- amorphous oxide with a metal composition of In:Ga:Zn = 2:1:3, Zn atom (bonded to 4 O; 3.43 Å from the defect) at interstitial H (charge -1; as a hydroxyl; nearest metals Zn at 2.3 Å, In at 2.5 Å, Zn at 2.6 Å, In at 2.8 Å and In at 2.8 Å): HSE06 on r2SCAN geometries (remark: such values missed their lab check; a learned potential made the glass; it may ionize in a larger cell; metals trap two of the electrons, and in HSE06 such forms are almost never as stable as charge +1) quadrupole coupling C_Q of ⁶⁷Zn 12.8 MHz
- GaAs, defect pair of S replacing As and a Ga-on-As antisite defect, charge 0, spin 1/2, about C1 symmetry, nucleus: Ga with 1 Ga at 2.38 Å, 2 As at 2.47 to 2.49 Å and 1 S at 2.52 Å, 2.38 Å from the atom with the most spin: DD-PBE0 on HSE06 geometries (remark: sensitive to the k-mesh; the isotropic part lacks core polarization) isotropic ⁶⁹Ga hyperfine coupling a -42.2 MHz, axial ⁶⁹Ga hyperfine coupling b (A∥ = a + 2b) 5.25 MHz
- 4H-SiC, defect pair of P replacing C and Al replacing Si, 4H polytype, charge 0, on the C site with 4 Si at 1.89 Å and the Si site with 4 C at 1.88 to 1.89 Å, atom: P with 3 Si at 2.13 Å and 1 Al at 2.23 Å, part of the defect: HSE06 ΔSCF on r2SCAN geometries (remark: such values missed their lab check, which had only other elements) core-level P 2p binding-energy shift (relative to P on Si's site at charge +1) -3.98 eV
- amorphous indium-gallium oxide (3:1 In:Ga), O atom (neighbours Ga at 1.98 Å (which has 4 O), Ga at 2.08 Å (5 O), In at 2.24 Å (5 O), In at 2.29 Å (5 O); 2.19 Å from the defect) at an O vacancy (charge +2; the missing O was bonded to 2 In and 1 Ga; nearest metals In at 2.3 Å, Ga at 2.3 Å, In at 2.4 Å, Ga at 3.2 Å and In at 3.4 Å): HSE06 ΔSCF on r2SCAN geometries (remark: not checked against measurements; a learned potential made the glass; includes a lasting rearrangement of the glass; without the cell's charged background, about 0.2 eV higher per unit of positive charge) core-level O 1s binding-energy shift (relative to its element's mean in the defect-free film) 0.61 eV
- Sn_2/O-TiN(111) (full O layer on the next N sites), best structure from the search, no reaction with the substrate: GGA-PBEsol (remark: the same calculation in r2SCAN+rVV10 missed its lab check; the program warned about an electronic state; an idealized termination) binding energy per atom against free atoms (positive if bound) 2.83 eV
- bixbyite In2O3 (space group Ia-3), N on O's site next to interstitial H, net spin 1 μB at charge +3 and 0 μB at charge +2, in a metastable form at charge +2: DD-r2SCAN (remark: it has rearranged away from the named sites; one charge is never the lowest (negative U); the pair isn't bound at some charges; the host also self-traps holes; such values missed their lab check) vertical emission energy if radiative (hole capture at charge +2) 0.50 eV, vertical photoionization energy (hole release from charge +3) 3.38 eV
- fluorinated anatase TiO2(101) with 5.2 terminal and 5.2 bridging F per nm², etch step *TiF + *O + HF(g) + H2O(g) → *TiF-F + *O-H + H2O(g), where F is shared with Ti (HF splitting its H-F bond over TiF and O, with H2O as the proton's relay), at a site with one Ti that starts bonded to O at 1.86, O at 1.93, O at 1.93, O at 1.96, O at 2.00 and F at 1.98 Å, 1.16 nm² cell: r2SCAN+rVV10 (remark: the saddle covers only a later part of the step) zero-point correction to the activation barrier (from the start of the path) -0.07 eV, zero-point correction to the transition-state energy (relative to the separated reactants) 0.16 eV
- reduced-density amorphous InGaZnO4 (ρ = 5.24 g cm⁻³), In atom (bonded to 5 O; to 6 O without the defect; 3.37 Å from the defect) at an O vacancy with one H 3.9 Å away (charge -1; as H on metal; the missing O was bonded to 2 In and 1 Ga; the metals nearest to the vacant site are In at 1.6 Å, In at 2.0 Å, In at 2.9 Å, In at 3.5 Å and Ga at 3.5 Å): r²SCAN (remark: not checked against measurements; a learned potential made the glass; metals trap two of the electrons, and in HSE06 such forms are almost never as stable as charge +1; without the cell's charged background, about 0.2 eV higher per unit of positive charge; with the core hole its sign may differ) initial-state In 1s binding-energy shift (relative to its element's mean in the defect-free film) -0.01 eV, initial-state In 1s binding-energy shift (relative to the same atom without the defect) -0.04 eV